Simulation summary

When Ga2O3 (P6_3/mmc) is calculated with r²SCAN, the formation energy is -2.01 eV/atom. As measured, Ga2O3 (monoclinic, C2/m) has a formation enthalpy of -1089.1 kJ/mol, or -2.2576 eV/atom (298 K). When Cd2PbS2Te (Imm2) is calculated with HISS, the mean electron effective mass is 0.37 m_e. We ran PET-OMat-S (machine-learned potential) on NaInS2 (P-3m1) and found that its formation energy is -0.86 eV/atom. When ZrReSn2S8 (C2/m) is calculated with PBEsol, the lowest optical phonon at the zone centre (negative if imaginary) is 12.94 cm⁻¹. We ran HSE06 on CaPt3Cu2 (P6/mmm) (remark: without LO-TO splitting) and found that its highest zone-center phonon frequency is 262 cm-1. When ordered ZrIn0.5Al0.5 (I-4m2) is calculated with MACE-MPA-0 (machine-learned potential), the elastic constant C44 is 47.44 GPa and the Poisson's ratio (Hill average) is 0.311. When Nb3CuAu2Zn6 (Cmmm) is calculated with PBEsol, the lowest optical phonon at the zone centre (negative if imaginary) is 51.12 cm⁻¹. When BaScF5 (P4/mmm) (in the BaYF5 lattice) is calculated with PBEsol, the mean electronic relative permittivity is 2.929, the long-wavelength refractive index (mean over directions) is 1.711 and the birefringence (extraordinary less ordinary index) is -0.058. We ran LDA on ordered Zn0.25Cd0.75O (Pmmm) and found that its density of states within about 0.2 eV of the Fermi level is 0.128 states/eV per atom. We ran PBEsol on LaSF (P-6m2) and found that its formation energy is -3.09 eV/atom. We ran HSE06 on ordered CuGaSe0.5Te1.5 (C2) (-1.2% (001) biaxial strain) (remark: without LO-TO splitting) and found that its highest zone-center phonon frequency is 232 cm-1. When zinc-blende ZnSe (F-43m) (uniaxially strained by +3% along [001]) is calculated with r²SCAN, the lowest optical phonon at the zone centre (negative if imaginary) is 200.2 cm⁻¹, the mean electronic relative permittivity is 6.433 and the long-wavelength refractive index (mean over directions) is 2.536. In experiments on unstrained ZnSe (F-43m), the electronic permittivity is 5.75 (286 K) and the refractive index is 2.41 (infrared).